DFT results

evGW0@r2SCAN predicts that ordered Mg0.6Cd0.2Zn0.2Se0.2Te0.8 in Cm, No. 8 has a calculated band gap of 2.8 eV. EAM (force field) predicts that FePtPd14 in Amm2, No. 38 has a minimum optical phonon frequency ω_min at the Γ point (imaginary modes negative) of 60.98 cm^-1. HSE predicts that Cs2HfI3Cl3 in Fmm2, No. 42 has a calculated band gap of 3.4 eV. r²SCAN predicts that Ti2Cu3 in I4/mmm, No. 139 (+0.5% biaxial strain parallel to (001)) has a net magnetization of 0.3 Bohr magnetons per atom. DFT-LDA predicts that CdNb2O6 in C2/m, No. 12 (-3.6% biaxial strain parallel to (001), zero out-of-plane strain) has a total energy per atom referenced to zero strain of 35.40 meV/atom and a mean in-plane stress (negative in compression) of -13.06 GPa. In the lab, Cu2CdGeS4 (orthorhombic, Pmn21) shows a density of 4.6 g/cm³ (from X-ray cell). HSE gives Cu2CdGeS4 in Aem2, No. 39 a mass density of 4.524 g/cm3, an avg. NN distance r_NN of 2.291 angstrom, a lattice parameter a of 7.716 angstrom, a unit-cell parameter b of 7.696 angstrom and a lattice constant c of 10.89 angstrom. r²SCAN gives LuNi2 Laves phase (same cell size and shape as PuNi2) a bulk modulus B_0 of 121 GPa. GGA-PBEsol gives Co2Ni3Cu2Al7 in Amm2, No. 38 (-3% biaxial strain parallel to (010)) a density of states within about 0.4 eV of the Fermi energy of 0.373 states/eV per atom, a total energy per atom referenced to zero strain of 26.00 meV/atom and a mean in-plane stress (negative in compression) of -12.43 GPa. TASK predicts that LiSr2AuO4 in P4/mmm, No. 123 (+2% biaxial strain parallel to (001), zero out-of-plane strain) has a calculated band gap of 2.1 eV. GGA-PBEsol predicts that hexagonal LiO in P6_3/mmc, No. 194 (-0.75% [1-100] uniaxial strain) has an electron effective mass of 0.90 mₑ. r²SCAN gives ordered Na0.5Li0.5PbCl3 in R3, No. 146 (same cell size and shape as NaLiSn2Cl6) a bulk modulus B_0 of 18 GPa. GGA-PBEsol gives Pt2Ni3AgAl6 in Amm2, No. 38 a density of states within about 0.4 eV of the Fermi energy of 0.335 states/eV per atom. GLLB-SC gives GaBPAs in R3m (-1.2% biaxial strain in the (0001) plane) a calculated lowest direct bandgap of 1.674 eV. Measurements on CaO (phase not stated) find an electron mass of 0.5 m_e (700 K, Hall mobility). r²SCAN predicts that rock salt CaO in Fm-3m, No. 225 has an electron effective mass of 0.57 mₑ. GGA-PBEsol gives MgSnZn2O4 in Pmm2 a formation energy from the elements of -1.7 eV/atom. SevenNet-l3i5 (machine-learned potential) gives KBa2O6I in Fm-3m, No. 225 a Voigt–Reuss–Hill shear modulus of 29.35 GPa, a Hill-averaged Young's modulus of 77.86 GPa, an elastic stiffness coefficient c11 of 157.2 GPa, an elastic stiffness coefficient c12 of 33.41 GPa, an elastic stiffness coefficient c44 of 16.89 GPa and a Poisson's ratio from the Hill-averaged bulk and shear moduli of 0.326.